compound & symmetry & theory & result \\
\hline
GdNbO4 & C2/c & r2SCAN & maximum integrated spin magnetization within an atomic sphere 6.88 μB \\
C₂₀H₂₀CoN₂O₈ & P-1, no. 2 & r²SCAN+rVV10 shifted to the HSE06 gap & calculated energy difference ΔE (absorption onset minus band gap) 0.02 eV; direct absorption onset at α = 10 μm⁻¹ 2.79 eV; linear absorption coefficient (direct transitions, 589 nm) 0.00 per μm; ideal solar cell efficiency for a 0.5 μm thick absorber with direct absorption only 7.9 % \\
BaRh2Si2 & I4/mmm & r2SCAN & EFG tensor eigenvalue V_zz for Si 1.40 ×10²¹ V/m²; silicon electric field gradient (EFG) asymmetry parameter 0.00 \\
Cu₃Al & P4/mmm, no. 123 & r2SCAN & mean atomic volume 12.1 Å3/atom \\